DFT results

Crystal	Space group	Case	Functional	Result	expt.
MgSn2Cd2S5	Imm2, #44	biaxially strained by +1.6% in the (010) plane, cell otherwise fixed	DFT-PBEsol	mean distance to the nearest neighbour 2.728 Å; shortest distance from S to its first shell of neighbours 2.614 Å; longest distance from S to its first shell of neighbours 2.937 Å	-
CdSn3O4	-	2D sheet, uniaxial strain of +2% in the sheet plane, transverse to the shortest primitive vector, no Poisson relaxation	DFT-PBEsol	energy relative to the unstrained cell 2.631 meV/atom; uniaxial stress, positive in tension 1.219 N/m	-
Sr2MnTeO6	I4/m, #87	-	MACE-MPA-0 (machine-learned potential)	volume 13.6 Å³ per atom	-
TaC	P63/mmc, #194	NiAs-type input structure	DFT (LDA)	energy of formation -0.30 eV per atom	TaC (Fm-3m): formation enthalpy = -144.1 kJ/mol (298 K)